{"formula": "orthorhombic Mo₂HfMnMg₂Sr₂Ba₄O₁₈", "sg": "Immm", "xc": "r2SCAN+U", "energy of formation [eV per atom]": -2.9}
{"formula": "monoclinic NaSi", "sg": "C2/c", "xc": "r²SCAN", "energy of formation [eV per atom]": -0.1}
{"formula": "ZnO2", "sg": "Pnnm", "xc": "r²SCAN", "energy of formation [eV per atom]": -0.9, "measured": "ZnO2 (Pa-3): formation enthalpy = -300 kJ/mol, or -1.04 eV/atom"}
{"formula": "rhombohedral Zr₁₅Sc₄N₂₀", "sg": "R3̄m", "xc": "r²SCAN", "energy of formation [eV per atom]": -1.9}
{"formula": "KBaNbS4", "sg": "Pnma", "xc": "HSEsol", "energy of formation [eV per atom]": -1.6}
{"formula": "orthorhombic RhFe₂BO₆", "sg": "P2₁2₁2₁", "xc": "r2SCAN+U", "energy of formation [eV per atom]": -1.8}
{"formula": "Rh", "sg": "P-31m", "xc": "r²SCAN", "energy of formation [eV per atom]": 0.2}
{"formula": "tetragonal Pt₈RbSi₈", "sg": "P422", "xc": "r²SCAN", "energy of formation [eV per atom]": -0.7}
{"formula": "monoclinic La₆N₂H₄As₅", "sg": "C2/m", "xc": "r2SCAN+D4", "energy of formation [eV per atom]": -1.3}
{"formula": "tetragonal MnMg₄O₄N", "sg": "I4/mmm", "xc": "r2SCAN+rVV10", "energy of formation [eV per atom]": -2.5}
{"formula": "monoclinic IrCo₂Ge₃As₃", "sg": "Pc", "xc": "r²SCAN", "energy of formation [eV per atom]": -0.2}
{"formula": "cubic Hg₄CaK₆Se₄", "sg": "P4̄3m", "xc": "r2SCAN+rVV10", "energy of formation [eV per atom]": -1.0}